DFT results

Task: estimate the PBEsol result for substitutional nickel on the iron site in FeCoAs (No. 189) (1 in 9).
Answer: electronic DOS in a window of about ±0.4 eV centered on the Fermi energy 0.844 states/eV per atom, spin polarization around the Fermi energy -59.20 %, total spin moment per cell 17.23 μB and highest spin moment of any atom 2.034 μB